Calculations on the reaction [C6H6N]* + ZrCp(NMe2)3 → NMe2* + [C6H6N]Zr(C5H5)(NMe2)2* (ZrCp(NMe2)3 = (cyclopentadienyl)tris(dimethylamido)zirconium) at a full inhibitor layer of aniline (bound by aniline → C6H6N* + ½ H2; 4.5 per nm²), less one molecule per cell, on clean TiN(100) (1.78 nm² supercell, gas pressure 10 Pa) with transition-state theory on optB88-vdW//r2SCAN+rVV10 (remark: not checked against measurements; a product has no bond to the surface, and might desorb; other bonds change too; with estimated vibrations) yield a log10(r_net / s⁻¹) per site at 150 °C, competing reactions neglected of -22.9, a log10(r_net / s⁻¹) per site at 250 °C, competing reactions neglected of -19.8 and a log10(r_net / s⁻¹) per site at 350 °C, competing reactions neglected of -17.8.

Calculations on the reaction MoF6 → MoF6* (between the inhibitors) at a full inhibitor layer of 3-hexyne (bound by hexyne → C6H9* + ½ H2; 3.3 per nm²) on bare Mo(110) surface (lateral cell area: 1.54 nm²) with optB88-vdW//r2SCAN+rVV10 (remark: not checked against measurements) yield a ΔE_rxn (separated reactants → adsorbed products) of -1.26 eV.

With transition-state theory on optB88-vdW//r2SCAN+rVV10, we obtain for the reaction [C2H3O2]* + Ru(acac)3 → acac* + [C2H3O2]Ru(acac)2 (Ru(acac)3 = tris(acetylacetonato)ruthenium) at a full inhibitor layer of acetic acid (bound by AcOH + OH* → C2H3O2* + H2O; 3.4 per nm²), less one molecule per cell, on amorphous SiO2 surface with an OH density of 4.1 nm⁻² (1.45 nm² supercell, gas pressure 10 Pa) (remark: not checked against measurements; crowded by its periodic images; one patch of a glass that a learned potential made; the slab has a lower form; with estimated vibrations) a log10 of the surface reaction rate constant relative to the adsorbed state, k in s⁻¹, T = 250 °C of -10.6.

Calculations on the reaction C6H5S* + H2 → PhSH + H* at a full inhibitor layer of benzenethiol (bound by PhSH → C6H5S* + ½ H2; 5.4 per nm²) on bare Cu(111) surface (1.48 nm² supercell, gas pressure 10 Pa) with transition-state theory on optB88-vdW//r2SCAN+rVV10 (remark: r2SCAN+rVV10 missed its lab check on layers' densities and losses; may be too slow, as its settled product isn't used) yield an Arrhenius activation energy of the gaseous product's desorption step, 250 °C of 0.84 eV and a log10(k_des/s⁻¹) of the gaseous product at 250 °C of 9.3.

With optB88-vdW//r2SCAN+rVV10, we obtain for the reaction Ru(EtCp)2 → C14H17Ru* + H* (by C-H scission; Ru(EtCp)2 = bis(ethylcyclopentadienyl)ruthenium) at a full inhibitor layer of ethanol (bound by EtOH + OH* → C2H5O* + H2O; 3.4 per nm²), less one molecule per cell, on amorphous MoO3 with 4.1 OH/nm² (model of the native oxide on Mo) (lateral cell area: 1.46 nm²) (remark: not checked against measurements; from a constrained structure, not a true saddle; its electronic state is in doubt; one patch of a glass that a learned potential made) a transition-state energy referenced to the reactants at infinite separation of 0.08 eV and a shift of the transition-state energy by the inhibitor, inhibited less uninhibited surface, each at its best site of 0.20 eV.

With transition-state theory on rev-vdW-DF2//r2SCAN+rVV10, we obtain for MoCl5 adsorbed on a full inhibitor layer of acetylacetone (enol) (bound by Hacac + OH* → C5H7O2* + H2O; 2.5 per nm²) on model ruthenium native oxide, disordered RuO2 on Ru(0001), OH density 3.8 per nm² (1.57 nm² supercell, gas pressure 10 Pa) (remark: not checked against measurements; its electronic state is in doubt; one patch of a glass that a learned potential made; with estimated vibrations) a log10 θeq of the intact molecule at 400 °C, neglecting reactions of -3.6.

With transition-state theory on r2SCAN+rVV10, we obtain for the reaction Ni(dmap)2 → Ni(dmap)* + dmap* (Ni(dmap)2 = bis(1-dimethylamino-2-propoxo)nickel) on bare Ru(0001) (1.57 nm² cell, gas at 10 Pa) (remark: this method missed its lab check on sticking probabilities; the adsorbed molecule has a nearly broken bond; the saddle may be that of another motion) a log10 of the forward prefactor in s⁻¹ at 250 °C, with the adsorbed state as the initial state of 13.4 and a log10 of the surface reaction rate constant relative to the adsorbed state, k in s⁻¹, T = 250 °C of 10.9.

Calculations on the reaction HfCl4 → HfCl3* + Cl* at a full inhibitor layer of FC6H4NH2 (bound by FC6H4NH2 + OH* → C6H5NF* + H2O; 3.3 per nm²), less one molecule per cell, on amorphous HfO2 surface with an OH density of 6.7 nm⁻² (1.19 nm² supercell, gas pressure 10 Pa) with transition-state theory on HSE06-D3(BJ)//r2SCAN+rVV10 (remark: not checked against measurements; one patch of a glass that a learned potential made; with estimated vibrations) yield a log10 of the surface reaction rate constant relative to the adsorbed state, k in s⁻¹, T = 250 °C of 0.8.

Calculations on tetrakis(dimethylamido)hafnium adsorbed on a full inhibitor layer of benzenethiol (bound by PhSH → C6H5S* + ½ H2; 2.0 per nm²), less one molecule per cell, on bare W(110) surface (1.48 nm² supercell, gas pressure 10 Pa) with transition-state theory on r2SCAN+rVV10 (remark: not checked against measurements; with estimated vibrations) yield a log10 θeq of the intact molecule at 250 °C, neglecting reactions of 0.0.

With transition-state theory on optB88-vdW//r2SCAN+rVV10, we obtain for tetrakis(dimethylamido)hafnium adsorbed on a full inhibitor layer of aniline (bound by aniline → C6H6N* + H*; 2.7 per nm²), less one molecule per cell, on bare NiSi(010), in the setting Pnma, whose b is the shortest axis (1.13 nm² cell) (remark: not checked against measurements; the slab has a lower form; with estimated vibrations) an Arrhenius activation energy Ea,des for desorption of the intact molecule, T = 250 °C of 1.24 eV, a 150 °C rate constant for desorption as the intact molecule, as log10(k/s⁻¹) of 4.3, a 250 °C rate constant for desorption as the intact molecule, as log10(k/s⁻¹) of 7.2 and a 350 °C rate constant for desorption as the intact molecule, as log10(k/s⁻¹) of 9.1.

With transition-state theory on HSE06-D3(BJ)//r2SCAN+rVV10, we obtain for MoO2Cl2 adsorbed on a full inhibitor layer of aniline (bound by aniline + OH* → C6H6N* + H2O; 3.3 per nm²), less one molecule per cell, on hydroxylated (0001) face of hexagonal La2O3 at an areal OH density of 10.0 nm⁻² (lateral cell area: 1.20 nm²) (remark: not checked against measurements; the slab has a lower form; the surface has many forms, and lower ones may exist; with estimated vibrations) an Arrhenius activation energy Ea,des for desorption of the intact molecule, T = 400 °C of 1.60 eV, a 250 °C rate constant for desorption as the intact molecule, as log10(k/s⁻¹) of 3.0, a 400 °C rate constant for desorption as the intact molecule, as log10(k/s⁻¹) of 6.4 and a 550 °C rate constant for desorption as the intact molecule, as log10(k/s⁻¹) of 8.6.

Calculations on the reaction Ru(C5H5)* + H2 → RuH(C5H5)* + H* (with that H on an atom that held the fragment) on amorphous Al2O3 at an OH density of 7.2 nm⁻², with the O-Ru(C5H5)* product of RuCp2 + O-H* → O-Ru(C5H5)* + CpH (lateral cell area: 1.11 nm²) with rev-vdW-DF2//r2SCAN+rVV10 (remark: not checked against measurements; a bond of the adsorbed molecule is much longer than in the gas; one patch of a glass that a learned potential made; the slab has a lower form) yield an energy barrier with respect to the adsorbed state of 1.00 eV.